c-Si, substitutional Se next to substitutional Zn, in the q = 0 charge state by DFT (r2SCAN) (remark: such values missed their lab check; one k-point can split like atoms by about 0.3 eV; the frozen core may make Si's shifts 10 to 20% too large) → initial-state Si 2p binding-energy shift from the perfect crystal (mean over 3 atoms 2.9 Å from the defect's centre) -0.72 eV, initial-state Si 2p binding-energy shift from the perfect crystal (mean over 3 atoms 3.1 Å from the defect's centre) 0.92 eV, initial-state Si 2p binding-energy shift from the perfect crystal (mean over 2 atoms 4.0 Å from the defect's centre) 0.15 eV, initial-state Si 2p binding-energy shift from the perfect crystal (mean over 3 atoms 4.8 Å from the defect's centre) -0.19 eV, initial-state Si 2p binding-energy shift from the perfect crystal (mean over 3 atoms 5.0 Å from the defect's centre) 0.18 eV
beta-Si$_3$N$_4$, P on the Si site next to H in an interstitial position, spin state with total moment 0 μB for defect charge +2 and 1 μB for defect charge +1, metastable form of the defect at charge +2 by HSE06 + one-dimensional multiphonon theory (remark: a lower electronic state was found; it has rearranged away from the named sites; one charge is never the lowest (negative U); the pair isn't bound at some charges; the carrier changes its orbital on the way; one vibration describes it poorly; from an extrapolated curve; near or past the s-wave limit, so it only shows fast capture; such values missed their lab check badly, and real capture can be far faster) → direct multiphonon capture cross-section at 300 K (electron capture at charge +2) 3.8e-13 cm², direct multiphonon capture cross-section at 150 K (electron capture at charge +2) 7.6e-13 cm², direct multiphonon capture cross-section at 450 K (electron capture at charge +2) 2.5e-13 cm², direct multiphonon capture coefficient at 300 K (electron capture at charge +2) 5.3e-06 cm³/s, activation energy of the capture cross-section near 300 K (electron capture at charge +2) -0.03 eV
interstitial F at the asymmetric 52.2° grain boundary (3 -4 0)/(2 -11 10) (Σ75) in fcc Cu, site ranked 3 of 62 from the most stable by a learned potential, 1.04 solute atoms per nm² by LAK + Landauer transport (remark: the same calculation in r2SCAN missed its lab check on pure metals' clean boundaries; may depend on the cell's size) → specific resistance added to the clean boundary's 0.078 fΩ m², specific resistance 0.280 fΩ m², mean electron reflection probability 24.6 %, Landauer conductance per area 0.8795 ×10¹⁵ S/m²
baddeleyite (ZrO$_2$), Al on the Zr site, charge 0, spin 1/2, about C1 symmetry, nucleus: O with 3 Zr at 2.03 to 2.18 Å, 2.98 Å from the atom with the most spin by hybrid DFT (HSE06) (remark: a lower, rearranged state exists) → isotropic ¹⁷O hyperfine coupling a -3.24 MHz, axial ¹⁷O hyperfine coupling b (A∥ = a + 2b) -3.53 MHz, quadrupole coupling eQVzz/h of ¹⁷O -0.92 MHz, field-gradient asymmetry η 0.60, net spin on the atom (in its Voronoi cell) 0.019 electrons, net s spin on the atom (in its PAW sphere) 0.001 electrons
O in place of one Co atom 0.1 Å below the Co/Si-terminated CoSi(100) surface, O relaxes off the site by rev-vdW-DF2 → height of O above the clean surface's top atoms 0.96 Å, displacement of O from the lattice site 1.80 Å, distance from O to the nearest Si 1.71 Å, Bader charge of O -1.55 e, largest displacement of a host atom 0.35 Å
reaction NH$_3$* + Br* → NH$_2$* + HBr* on Mo(110) precovered with 6.2 Br per nm², A = 1.12 nm² by harmonic transition-state theory on rev-vdW-DF2 (remark: this method missed its lab check on clean surfaces' barriers; the barrier may be too high, as the path starts above the reactants' lowest state) → log10 of the forward rate constant in s⁻¹ (200 °C, per site at unit coverages) -8.5, log10 of the forward rate constant in s⁻¹ (300 °C, per site at unit coverages) -4.7, log10 of the forward rate constant in s⁻¹ (400 °C, per site at unit coverages) -2.1, log10 of the backward rate constant in s⁻¹ (300 °C, per site at unit coverages) 8.3
the bcc Mo(110) / Si-terminated fluorite CoSi2(111) junction, listed from the bottom up, matched at 12:7 surface cells, strained by up to 1.7%, each crystal's close-packed rows turned from the last one's by 24° by DFT (r2SCAN) (remark: an idealized interface) → net Bader charge per area of the lower Mo 2.2 e/nm², net Bader charge per area of the upper CoSi2 -2.2 e/nm²
[1$\bar{1}$00] symmetric tilt grain boundary with (11$\bar{2}$7) boundary plane in hcp Ti by RPBE (remark: not checked against measurements; a lower structure may exist; the work of separation may be too high; may not be converged; the cut leaves faces that lie above the crystal's plain ones; may depend on the cell's size; the boundary is a wide layer) → work of separation 3.20 J/m²